Simulation summary

The (100) surface of RbLiCl2 (space group P4/nmm) (4.7 Å film) was studied in HSE, where its IP equals 7.50 eV.

Y2CuNi3Ge4 (space group #115) was studied in r2SCAN+SOC, where its electronic DOS in a window of about ±0.4 eV centered on the Fermi energy equals 0.423 states/eV per atom.

Within optPBE-vdW, a neutral Mo vacancy in Ti6MoCu (space group I4/mmm) (32-atom cell) is found to have an electronic DOS in a window of about ±0.4 eV centered on the Fermi energy of 1.355 states/eV per atom.

The point defect Cd_In (site 1 of 2) in In3Te4 (space group #166) (on 1 of 12 sublattice sites) was studied in LDA (remark: doubtful: it includes the strain energy of another functional's geometry), where its ΔE_sub equals 0.27 eV.

Au substituting for Hg in CdHgS2 (space group R-3m) (1 in 7) was studied in M05, where its calculated E_gap (HOMO-LUMO) equals 0.000 eV.

Within r²SCAN, MgCd2ZnTe4 (space group #160) is found to have a lattice parameter a of 4.538 Å and a lattice parameter c of 44.64 Å.

A (11-20)-oriented surface of NiB4 (space group #166) (t_film = 10.1 Å) was studied in HSE12s, where its work function equals 5.16 eV.

Pd3In7 (space group #229) was studied in vdW-DF3-opt2, where its electronic DOS in a window of about ±0.4 eV centered on the Fermi energy equals 0.237 states/eV per atom.